With rev-vdW-DF2, we obtain for Hf₃SiO₈ in Immm (remark: doubtful: it includes the strain energy of another functional's geometry) an enthalpy of mixing ΔH_mix from the P42/mnm end members SiO₂ and HfO₂ of 102.9 meV/atom. Calculations on HfSi₃O₈ in Immm with r2SCAN meta-GGA (remark: doubtful: the cell and its end members may not have kept one structure) yield an enthalpy of mixing ΔH_mix from the P42/mnm end members SiO₂ and HfO₂ of 171.2 meV/atom.